Computed values

AlGaSb2 (space group P-4m2), zinc on the aluminum site, alloy with an ordered atomic arrangement; r2SCAN+rVV10; Bader charge of the Zn atom in charge state -1 0.33 e